{"formula": "V_O in TiN(111)/o-Hf0.5Zr0.5O2/TiN(111) with 5.6 excess O/nm²", "case": "4.1 Å from the surface atomic plane of the electrode at interface 1, on an orthorhombic Hf0.5Zr0.5O2 site coordinated to 2 Hf and 2 Zr, areal concentration 6.3×10¹³ cm⁻²", "xc": "HSE06", "remark": "one site in one model; includes a false magnetism of the electrode", "Bader charge transfer from defect to electrode, in electrons gained by the electrode": -0.47, "closest Hf-Hf approach across the vacancy [Å]": 3.28}